Computed values

Compound	Case	Theory	Integrated spin density summed over all Al sites [electrons]	Integrated spin density summed over all Ge sites [electrons]	Integrated spin density summed over all La sites [electrons]	Integrated spin density summed over all O sites [electrons]
corundum (Al2O3)	lanthanum–germanium complex (La_Al–Ge_Al), charge state +2, total spin 1/2, approximate point group C1	r²SCAN on HSE06 geometries	-0.01	0.00	0.03	0.98